First-principles data

an adlayer of NO on Mo(321), 1.11 nm² cell by r2SCAN+rVV10//rev-vdW-DF2 (remark: the surface itself rearranges; lies above a mixture of thinner and denser layers in rev-vdW-DF2) -> mean adsorption energy per adsorbate (negative if bound) (14.4 per nm²) -2.91 eV
surface-bound NH3 on the (10-11) facet of ruthenium, 0.93 nm² cell by optB88-vdW//rev-vdW-DF2 (remark: at best metastable in rev-vdW-DF2) -> mean adsorption energy per adsorbate (negative if bound) (7.6 per nm²) -0.66 eV
adlayer of NO on the Si termination of CoSi2(111), 1.12 nm² cell by optB88-vdW//rev-vdW-DF2 (remark: not checked against measurements; the surface itself rearranges; at best metastable in rev-vdW-DF2) -> mean adsorption energy per adsorbate (negative if bound) (8.1 per nm²) -2.14 eV
tetragonal WSi2(112) slab with Si termination and a CH3 adsorbate layer, 1.24 nm² cell by rev-vdW-DF2 (remark: not checked against measurements) -> mean adsorption energy per adsorbate (negative if bound) (0.8 per nm²) -2.90 eV, mean adsorption energy per adsorbate (negative if bound) (3.2 per nm²) -2.84 eV, mean adsorption energy per adsorbate (negative if bound) (4.8 per nm²) -2.78 eV